amorphous phase of In-Ga-Zn-O with 2:1:2 cation stoichiometry, In atom (with a share of the trapped electrons; neighbours O at 2.10, 2.24, 2.32, 2.39 and 2.43 Å; nearest metal In at 2.83 Å; 2.41 Å from the defect) at interstitial H (charge -1; as a hydroxyl; nearest metals Ga at 2.3 Å, In at 2.4 Å, In at 2.6 Å, Zn at 2.7 Å and In at 2.9 Å) by r²SCAN (remark: not checked against measurements; a learned potential made the glass; metals trap two of the electrons, and in HSE06 such forms are almost never as stable as charge +1; without the cell's charged background, about 0.2 eV higher per unit of positive charge; with the core hole its sign may differ) => In 1s binding energy shift in the initial-state approximation, relative to the In mean in the pristine film 0.47 eV, change in the atom's initial-state In 1s binding energy on introducing the defect 0.27 eV
nitrogen–yttrium neutral-atom pair in isolation, lowest state found, head-on (180° c.m. scattering), c.m. energies by scalar-relativistic r²SCAN (remark: not checked against measurements) => closest-approach distance at 1 eV 1.364 Å, closest-approach distance at 3 eV 1.314 Å, closest-approach distance at 10 eV 1.199 Å, closest-approach distance at 30 eV 1.038 Å, closest-approach distance at 100 eV 0.831 Å, closest-approach distance at 300 eV 0.626 Å
polar orthorhombic (Pca21) Hf0.5Zr0.5O2 with Ti on 6.25% of the cation sites, (001) film at -3% biaxial strain, one quasi-random Hf15Zr15Ti2O64 cell, uniform polarization reversal through the tetragonal structure by LDA (remark: the same calculation in r2SCAN+rVV10 missed its lab check; real films switch at far lower fields) => intrinsic E_c from the steepest slope of the path (forward) 15.8 MV/cm, intrinsic E_c from the steepest slope of the path (backward) 15.7 MV/cm
gaseous AlO2⁻, singlet, anion of: aluminium dioxide by ωB97X-D3(BJ) => ZPE correction 0.158 eV